* α-cristobalite SiO<sub>2</sub> (101) with silanol number α<sub>OH</sub> = 4.9 nm⁻² (single silanols), C atom (in C10H23MoN3; bonded to 3 H and C; one of 6 alike) of the adsorbed product of the step O-Mo(NtBu)2(NMe2)* + O → O-Mo(NtBu)2(NMeCH2)* + OH (earlier: Mo(NtBu)2(NMe2)2 binds at O-H and loses NMe2 as HNMe2), coverage 0.61 per nm²: PBEsol ΔSCF on r2SCAN+rVV10 geometries (remark: not checked against measurements; the product may have lower forms) core-level C 1s binding-energy shift (relative to C bonded to 3 H and C in gaseous Mo(NtBu)2(NMe2)2) 0.02 eV